Simulation summary

At the DFT-r2SCAN level, orthorhombic NbWC₂ [#25] (+3% uniaxial strain along [100]) shows a longest distance from W to its first shell of neighbours of 2.251 Å and a mean transverse strain of -0.559 %.
At the DFT-r2SCAN level, MnP-type WP [Pnma] (+0.75% uniaxial strain along [010]) shows a longest distance from W to its first shell of neighbours of 2.556 Å and a mean transverse strain of -0.159 %.
According to DFT-r2SCAN, Cr2W5 [C2/m] (+1.2% biaxial strain in the (010) plane) has a longest distance from W to its first shell of neighbours of 3.181 Å and a strain normal to the (010) plane of -0.847 %.
According to DFT-HSE06, monoclinic YWN₃ [#15] (at 2.5 GPa) has a longest distance from W to its first shell of neighbours of 1.922 Å and a change in volume of -4.065 %.
At the DFT-r2SCAN level, orthorhombic ordered W₀.₆Mo₀.₄ [#69] (-1.5% uniaxial strain along [001]) shows a longest distance from W to its first shell of neighbours of 2.760 Å and a mean transverse strain of 0.464 %.
According to DFT-r2SCAN, orthorhombic Nb₂WMo₄ [#42] (+3.6% uniaxial strain along [010]) has a longest distance from W to its first shell of neighbours of 3.268 Å and a mean transverse strain of -1.142 %.
At the DFT-r2SCAN level, orthorhombic W₃CrB₄ [#44] (+0.75% uniaxial strain along [100]) shows a longest distance from W to its first shell of neighbours of 2.518 Å and a mean transverse strain of -0.201 %.
According to DFT-r2SCAN, monoclinic Bi₂WO₆ [#12] (-1.5% uniaxial strain along [010]) has a longest distance from W to its first shell of neighbours of 2.202 Å and a mean transverse strain of 0.583 %.
At the r2SCAN+D3(BJ) level, W2S3Se [Cm] (+2.4% biaxial strain in the (100) plane) shows a longest distance from W to its first shell of neighbours of 2.546 Å and a strain normal to the (100) plane of -1.265 %.
At the DFT-r2SCAN level, orthorhombic ordered W₀.₅Mo₀.₅ [#35] (+1% biaxial strain in the (001) plane) shows a longest distance from W to its first shell of neighbours of 2.769 Å and a strain normal to the (001) plane of -0.879 %.
According to DFT-r2SCAN, orthorhombic W₂B₃ [#44] (+0.5% biaxial strain in the (100) plane) has a longest distance from W to its first shell of neighbours of 2.420 Å and a strain normal to the (100) plane of -0.265 %.
According to r2SCAN+rVV10, orthorhombic ordered Mo₀.₇₅W₀.₂₅Te₂ [#44] (-1.6% uniaxial strain along [100]) has a longest distance from W to its first shell of neighbours of 2.728 Å and a mean transverse strain of 0.334 %.
At the DFT-r2SCAN level, orthorhombic Ta₃W₂Mo [#65] (+0.5% biaxial strain in the (100) plane) shows a longest distance from W to its first shell of neighbours of 2.812 Å and a strain normal to the (100) plane of -0.669 %.
At the DFT-r2SCAN level, orthorhombic W₄IrPt₃ [#42] (+0.8% uniaxial strain along [010]) shows a longest distance from W to its first shell of neighbours of 2.834 Å and a mean transverse strain of -0.188 %.
At the DFT-HSE06 level, β-WO₃ [#60] (-1% biaxial strain in the (001) plane) shows a longest distance from W to its first shell of neighbours of 2.107 Å.
According to DFT-r2SCAN, orthorhombic WTi₃O₈ [#71] has a longest distance from W to its first shell of neighbours of 1.984 Å.
According to DFT-r2SCAN, orthorhombic Ta₃W₂Mo₃ [#71] (+1.6% uniaxial strain along [010]) has a longest distance from W to its first shell of neighbours of 3.217 Å and a mean transverse strain of -0.503 %.
According to DFT-r2SCAN, WMoRuNi [Pmm2] (-1.6% uniaxial strain along [010]) has a longest distance from W to its first shell of neighbours of 2.773 Å and a mean transverse strain of 0.539 %.
At the DFT-r2SCAN level, orthorhombic Ta₂W₃N₅ [#38] (at 10 GPa) shows a longest distance from W to its first shell of neighbours of 2.200 Å and a change in volume of -2.458 %.
At the DFT-r2SCAN level, monoclinic WMoP₂Sb₂ [#8] (+2.4% biaxial strain in the (001) plane) shows a longest distance from W to its first shell of neighbours of 2.872 Å and a strain normal to the (001) plane of -1.659 %.
According to DFT-PBEsol, orthorhombic TaWCo₆ [#25] has a longest distance from W to its first shell of neighbours of 2.546 Å.